{"compound": "Fe5In", "space_group": "P-3m1", "method": "PBEsol", "density of states within about 0.2 eV of the Fermi energy [states/eV per atom]": 0.687, "spin polarization near the Fermi level [%]": -18.18, "polycrystalline shear modulus in the Voigt-Reuss-Hill approximation [GPa]": 66.35, "Young's modulus E in the Hill approximation [GPa]": 175.6, "C11 [GPa]": 314.6, "C12 [GPa]": 123.9}
{"compound": "Y2AsO2", "space_group": "I4/mmm", "method": "SCAN+rVV10", "density of states within about 0.2 eV of the Fermi energy [states/eV per atom]": 0.149}
{"compound": "FeMnNi", "space_group": "I4mm", "method": "LDA", "remark": "doubtful", "density of states within about 0.2 eV of the Fermi energy [states/eV per atom]": 1.351, "mean Fermi speed [10⁵ m/s]": 2.466, "spin polarization near the Fermi level [%]": -14.52, "highest spin magnetic moment among all atomic sites [μB]": 1.344}
{"compound": "Fe2P-type Pt2Ge", "method": "LAK", "density of states within about 0.2 eV of the Fermi energy [states/eV per atom]": 0.196}
{"compound": "Zr2MoN", "space_group": "Immm", "method": "mBEEF", "density of states within about 0.2 eV of the Fermi energy [states/eV per atom]": 0.689, "mean Fermi speed [10⁵ m/s]": 3.110}
{"compound": "Pt2Mo-type VNi2", "space_group": "Immm", "system": "ε_[001] = +1%, uniaxial", "method": "r²SCAN", "density of states within about 0.2 eV of the Fermi energy [states/eV per atom]": 0.819, "mean Fermi speed [10⁵ m/s]": 3.583, "strain energy [meV/atom]": 0.910, "tension-positive uniaxial stress [GPa]": 2.639}
{"compound": "PtNi2Al", "space_group": "I-4m2", "method": "LDA (VWN)", "density of states within about 0.2 eV of the Fermi energy [states/eV per atom]": 1.246, "mean Fermi speed [10⁵ m/s]": 2.084, "highest spin magnetic moment among all atomic sites [μB]": 0.000}
{"compound": "SrSi2", "space_group": "P-3m1", "method": "HISS", "density of states within about 0.2 eV of the Fermi energy [states/eV per atom]": 0.126}